Calculated properties

Q: What does PBEsol on r²SCAN+rVV10 geometries give for a polar o-phase (Pca21) HfO2 (100) film with 6 layers of metal ions and vacuum on both sides (c-polar, 1×2, unterminated surfaces, Si for Hf at 1 per 51 Å² cell, dopants sited in the second cation layer) (remark: the same calculation in r2SCAN+rVV10 missed its lab check; the doped film is only metastable; includes the doped film's leaving its phase with the dopants in the middle)?
A: The segregation energy from the film's middle (negative if favorable) is 0.199 eV per Si.

Q: What does r²SCAN+rVV10 give for an isolated slab with 6 metal-atom layers built from bulk P21/c Hf0.5Zr0.5O2 in the (001) orientation (Hf and Zr in alternate planes, 2×1 cell, bare, doped with 1 Si for Hf per 53 Å² cell, dopants in the outermost cation layer at the face with the lower vacuum level before doping) (remark: this method missed its lab check; includes a lasting rearrangement of the host)?
A: The segregation energy from the film's middle (negative if favorable) is -1.531 eV per Si.

Task: estimate the one-shot HSE06 on r²SCAN+rVV10 orbitals and geometries result for a polar o-phase (Pca21) ZrO2 (111) film with 6 layers of metal ions and vacuum on both sides (1×2 slab, polar direction c, coverage of 2 OH⁻ (positive face) and 2 H⁺ (negative face) per 92 Å² cell, 1 substitutional Si per cell on the Zr sublattice in the positive face's first cation plane) (remark: the same calculation in r2SCAN+rVV10 missed its lab check; includes a lasting rearrangement of the host).
Answer: segregation energy from the film's middle (negative if favorable) -1.773 eV per Si